MoTiS2Te2 [P3m1], shear strain of +4.5% between the [11-20] and [0001] directions by LDA => density of states within about 0.2 eV of the Fermi energy 0.394 states/eV per atom
Rh2CuAl [Fm-3m] by PBEsol => density of states within about 0.2 eV of the Fermi energy 0.999 states/eV per atom, mean magnitude of the group velocity on the Fermi surface 3.409 10⁵ m/s
PtMo [Pmma], shear strain of +3.6% between the [010] and [001] directions by PBEsol+SOC => density of states within about 0.2 eV of the Fermi energy 0.769 states/eV per atom, mean magnitude of the group velocity on the Fermi surface 3.475 10⁵ m/s
TaW2Si2C5 [P3m1] by HSE06 => density of states within about 0.2 eV of the Fermi energy 0.217 states/eV per atom
Zn4OTe3 [P-43m], +3% biaxial strain in the (001) plane by AM05 (remark: doubtful) => density of states within about 0.2 eV of the Fermi energy 0.203 states/eV per atom
WPdPt [Cmcm] by r2SCAN-L => density of states within about 0.2 eV of the Fermi energy 0.648 states/eV per atom
TiNb2SiC4 [P3m1], shear strain of +3% between the [1-100] and [0001] directions by OFR2 => density of states within about 0.2 eV of the Fermi energy 0.465 states/eV per atom, strain energy 1.978 meV/atom, shear stress 1.727 GPa
GaIn3P2Sb2 [R3m], under biaxial strain of +2.4% in the (0001) plane by rev-vdW-DF2 => density of states within about 0.2 eV of the Fermi energy 0.054 states/eV per atom, strain energy 10.71 meV/atom, average in-plane normal stress (+ tensile, − compressive) 2.249 GPa
MoTi2GeSi5 [C2] by r2SCAN => density of states within about 0.2 eV of the Fermi energy 0.278 states/eV per atom
B4N3As [P3m1], +2.4% biaxial strain in the (0001) plane, other dimensions held by SCAN => density of states within about 0.2 eV of the Fermi energy 0.111 states/eV per atom
AgLaTe [P4/nmm], +1.5% [100] uniaxial strain by r2SCAN => density of states within about 0.2 eV of the Fermi energy 0.220 states/eV per atom, strain energy 0.856 meV/atom, axial stress under uniaxial loading (tensile positive) 0.618 GPa
Sc3Se2S2 [C2/m], +3% biaxial strain in the (001) plane by r2SCAN+SOC => density of states within about 0.2 eV of the Fermi energy 0.322 states/eV per atom